Calculated properties

4H-SiC, silicon-on-carbon antisite defect, 4H polytype, charge +1, nearly C3v symmetry | RPBE at r²SCAN's lattice (remark: may depend on the cell's size and k-points) | interatomic distance d_Si–Si from the defect Si, averaged over 4 adjacent Si atoms: 2.178 Å